Simulation summary

| Crystal | Space group | Case | Method | Remark | Static dielectric constant κ |
|---|---|---|---|---|---|
| Ga4Se2TeS3 | P1 | - | r2SCAN | doubtful | 10.1 |
| RbCuSe | I4/mmm, no. 139 | - | r2SCAN | - | 6.0 |
| InGa$_2$P$_2$As | I$\bar{4}$m2, no. 119 | - | PBEsol | doubtful | 15.1 |
| GaAl$_4$Sb$_5$ | I$\bar{4}$m2, no. 119 | - | PBEsol | doubtful | 14.3 |
| Be2CdZnO4 | P3m1 | - | GAM | doubtful | 14.7 |
| CsRbOsO2F4 | Cm | -1.5% biaxial strain in the (001) plane | PBEsol | doubtful | 9.0 |
| Na$_2$CuGaF$_6$ | C2/m, no. 12 | using the Ag$_2$CuGaF$_6$ cell parameters | PBEsol | - | 6.0 |
| Cs$_3$KAu$_2$As$_2$ | Pm, no. 6 | - | r2SCAN | doubtful | 12.7 |